Crystal  Symmetry  System  Theory  Remark  Result
HfNa₁₂O₆  No. 148  -  DFT (r2SCAN)  -  magnetization M 0.00 μB/atom
Be₄ZnTe₅  No. 160  temperature: 300  Boltzmann equation in r2SCAN  -  r2SCAN direction-averaged lattice thermal conductivity κL at 300 K 22.1 W/mK; lattice thermal conductivity along the least conductive direction at 300 K (BTE, r2SCAN) 12.48 W/mK; max-to-min anisotropy ratio of the phonon thermal conductivity at 300 K from r²SCAN BTE calculations 2.16; mean ratio of phonon line width to phonon frequency at 300 K (DFT-BTE, r2SCAN) 0.48 %; fraction of the phonon thermal conductivity carried by interband tunneling at 300 K (r2SCAN BTE) 1.16 %
CdMg₆K₇H₈F₁₃  No. 115  -  DFT (r2SCAN)  -  formation energy from the elements -2.29 eV/atom
ZnNa₄O₃  No. 9  (0 1 0) slab  DFT (r2SCAN)  perhaps lowered by a distortion  γ_surf 0.73 J m-2
ordered Cd₀.₅Zn₀.₅CN₂  No. 24  temperature: 300  PET-OMAD, anharmonic (SCPH), on a structure that the potential relaxed and DFT didn't  -  anharmonicity score at 300 K for classical nuclei from SCPH with an ML potential 0.30
GaCuGe₂P₄  No. 121  (1 1 2) slab  DFT (r2SCAN)  may be polar  γ_surf 1.02 J m-2
inverse perovskite AlSc₃N  -  spin-orbit: if heavy  DFT (r2SCAN)  -  minimum over directions of the phonon-limited resistivity ρ at 300 K (r2SCAN, with SOC correction if any) 22.53 μΩ·cm; ρ_max/ρ_min over directions (r2SCAN, SOC-corrected where applicable) 1.00; electrical resistivity due to phonon scattering at 77 K in the Ziman approximation, using r2SCAN with any correction for spin-orbit interaction 1.73 μΩ·cm; (1/ρ)(dρ/dT) of the phonon-limited resistivity at 300 K in r2SCAN with any SOC correction 0.418 % per K; electron mean free time in the Drude model at 300 K 22.6 fs; plasma energy ħω_p (r2SCAN) 3.10 eV
InZn  No. 166  -  r2SCAN+rVV10  -  atomic volume 20.1 A^3/atom